First-principles data

Ca1 F1 Se2 Y1 [No. 129], neutral vacant selenium site (next to 1 Y), 30-atom host supercell, chemical potentials taken from the elemental phases | r2SCAN+D3(BJ)-ATM | formation energy 2.96 eV
As4 Au1 Pt3 Sr2 [No. 115], neutral antisite strontium on the gold sublattice, 40-atom host supercell, chemical potentials taken from the elemental phases | HSE06 (remark: doubtful: it includes the strain energy of another functional's geometry) | formation energy -0.33 eV
RbNaMg2P2 [P4mm], neutral P vacancy (site 1 of 2), 24-atom cell, from the pure elements | r²SCAN | formation energy 3.86 eV
Cu5 Ni1 Pt2 [No. 55], neutral antisite platinum on the nickel sublattice, 32-atom host supercell, chemical potentials taken from the elemental phases | SOGGA (remark: doubtful: it includes the strain energy of another functional's geometry) | formation energy -0.20 eV